Calculations on K2BaCd2H8 [R-3m] with r2SCAN+SOC yield a spin splitting ΔE_VB of 0.00 meV, a valence-band spin-splitting coefficient α of 0.00 eV Å, a magnitude of the conduction-band spin splitting of 0.00 meV and a spin-splitting coefficient α_CB of 0.00 eV Å.

Calculations on PbTi(BO3)2 [R-3] with r2SCAN+SOC yield a spin splitting ΔE_VB of 0.00 meV, a valence-band spin-splitting coefficient α of 0.00 eV Å, a magnitude of the conduction-band spin splitting of 0.00 meV and a spin-splitting coefficient α_CB of 0.00 eV Å.

Calculations on LaAgTe2 [P-42_1m] with r2SCAN+SOC yield a spin splitting ΔE_VB of 5 meV, a valence-band spin-splitting coefficient α of 0.14 eV Å, a magnitude of the conduction-band spin splitting of 0.00 meV and a spin-splitting coefficient α_CB of 0.08 eV Å.

Calculations on Rb2HfO3 [Cmcm] with r2SCAN+SOC yield a spin splitting ΔE_VB of 0.00 meV, a valence-band spin-splitting coefficient α of 0.00 eV Å, a magnitude of the conduction-band spin splitting of 0.00 meV and a spin-splitting coefficient α_CB of 0.00 eV Å.

With r2SCAN+SOC, we obtain for Ag5SbSe4 [Cmc2_1] a spin splitting ΔE_VB of 13 meV, a valence-band spin-splitting coefficient α of 0.24 eV Å, a magnitude of the conduction-band spin splitting of 0.00 meV and a spin-splitting coefficient α_CB of 0.19 eV Å.

With r2SCAN+SOC, we obtain for (C6H8N2)(C6I2F4) [P-1] a spin splitting ΔE_VB of 0.00 meV, a valence-band spin-splitting coefficient α of 0.00 eV Å, a magnitude of the conduction-band spin splitting of 0.00 meV and a spin-splitting coefficient α_CB of 0.00 eV Å.

Calculations on ordered Rb1.5K0.5CuSb [Pm] with r2SCAN+SOC yield a spin splitting ΔE_VB of 0.00 meV, a magnitude of the conduction-band spin splitting of 0.00 meV and a spin-splitting coefficient α_CB of 0.05 eV Å.

Calculations on Ag5SbO5 [C2/m] with r2SCAN+SOC yield a spin splitting ΔE_VB of 0.00 meV, a valence-band spin-splitting coefficient α of 0.00 eV Å, a magnitude of the conduction-band spin splitting of 0.00 meV and a spin-splitting coefficient α_CB of 0.00 eV Å.

Calculations on double perovskite Ba2CaTeO6 with r2SCAN+SOC yield a spin splitting ΔE_VB of 0.00 meV, a valence-band spin-splitting coefficient α of 0.00 eV Å, a magnitude of the conduction-band spin splitting of 0.00 meV and a spin-splitting coefficient α_CB of 0.00 eV Å.

Calculations on BaCoIO6 [P312] with r2SCAN+SOC yield a spin splitting ΔE_VB of 64 meV and a magnitude of the conduction-band spin splitting of 11 meV.

With r2SCAN+SOC, we obtain for RhAsO4 [I4_1md] a spin splitting ΔE_VB of 2 meV and a magnitude of the conduction-band spin splitting of 0.00 meV.

Calculations on A-type Y2O3 [P-3m1] with r2SCAN+SOC yield a spin splitting ΔE_VB of 0.00 meV, a valence-band spin-splitting coefficient α of 0.00 eV Å, a magnitude of the conduction-band spin splitting of 0.00 meV and a spin-splitting coefficient α_CB of 0.00 eV Å.

With r2SCAN+SOC, we obtain for BiIn2Se4 [P4/nnc] a spin splitting ΔE_VB of 0.00 meV, a valence-band spin-splitting coefficient α of 0.00 eV Å, a magnitude of the conduction-band spin splitting of 0.00 meV and a spin-splitting coefficient α_CB of 0.00 eV Å.

Calculations on Tl2CdI2Cl2 [I4/mmm] with r2SCAN+SOC yield a spin splitting ΔE_VB of 0.00 meV, a valence-band spin-splitting coefficient α of 0.00 eV Å, a magnitude of the conduction-band spin splitting of 0.00 meV and a spin-splitting coefficient α_CB of 0.00 eV Å.

Calculations on CsNaF3 [C2/m] with r2SCAN+SOC yield a spin splitting ΔE_VB of 0.00 meV, a valence-band spin-splitting coefficient α of 0.00 eV Å, a magnitude of the conduction-band spin splitting of 0.00 meV and a spin-splitting coefficient α_CB of 0.00 eV Å.

With r2SCAN+SOC, we obtain for NaAgCeCl6 [P-31c] a spin splitting ΔE_VB of 0.00 meV, a valence-band spin-splitting coefficient α of 0.00 eV Å, a magnitude of the conduction-band spin splitting of 0.00 meV and a spin-splitting coefficient α_CB of 0.00 eV Å.

With r2SCAN+SOC, we obtain for AuInS2 [Pccm] a spin splitting ΔE_VB of 0.00 meV, a valence-band spin-splitting coefficient α of 0.00 eV Å, a magnitude of the conduction-band spin splitting of 0.00 meV and a spin-splitting coefficient α_CB of 0.00 eV Å.

Calculations on NbOTe4Cl4 [P-1] with r2SCAN+SOC yield a spin splitting ΔE_VB of 0.00 meV, a valence-band spin-splitting coefficient α of 0.00 eV Å, a magnitude of the conduction-band spin splitting of 0.00 meV and a spin-splitting coefficient α_CB of 0.00 eV Å.

Calculations on Cs2UAs2S6 [C2/m] with r2SCAN+SOC yield a spin splitting ΔE_VB of 0.00 meV, a valence-band spin-splitting coefficient α of 0.00 eV Å, a magnitude of the conduction-band spin splitting of 0.00 meV and a spin-splitting coefficient α_CB of 0.00 eV Å.

Calculations on La2HAsO [I-4m2] with r2SCAN+SOC yield a spin splitting ΔE_VB of 0.00 meV, a valence-band spin-splitting coefficient α of 0.07 eV Å, a magnitude of the conduction-band spin splitting of 0.00 meV and a spin-splitting coefficient α_CB of 0.08 eV Å.

With r2SCAN+SOC, we obtain for SrCo2O4 [Pmmn] a spin splitting ΔE_VB of 0.00 meV, a valence-band spin-splitting coefficient α of 0.00 eV Å, a magnitude of the conduction-band spin splitting of 0.00 meV and a spin-splitting coefficient α_CB of 0.00 eV Å.

With r2SCAN+SOC, we obtain for C13H18O2 [P-1] a spin splitting ΔE_VB of 0.00 meV, a valence-band spin-splitting coefficient α of 0.00 eV Å, a magnitude of the conduction-band spin splitting of 0.00 meV and a spin-splitting coefficient α_CB of 0.00 eV Å.

With r2SCAN+SOC, we obtain for LiRaSb [P6_3/mmc] a spin splitting ΔE_VB of 0.00 meV, a valence-band spin-splitting coefficient α of 0.00 eV Å, a magnitude of the conduction-band spin splitting of 0.00 meV and a spin-splitting coefficient α_CB of 0.00 eV Å.

Calculations on C3H8NaO6P [P2_1/c] with r2SCAN+SOC yield a spin splitting ΔE_VB of 0.00 meV, a valence-band spin-splitting coefficient α of 0.00 eV Å, a magnitude of the conduction-band spin splitting of 0.00 meV and a spin-splitting coefficient α_CB of 0.00 eV Å.